Simulation summary

Within hybrid DFT (HSE06), an O vacancy (charge +1; the missing O was bonded to 1 In, 1 Ga and 2 Zn; nearest metals Ga at 1.7 Å, Zn at 2.1 Å, Zn at 2.2 Å, In at 2.4 Å and Zn at 3.5 Å) in amorphous In-Ga-Zn oxide (In:Ga:Zn = 4:2:3) (remark: not checked against measurements; a learned potential made the glass) is found to have an energy above the average of the two neighbouring charge states (positive values indicate a form that is never stable) of 0.77 eV.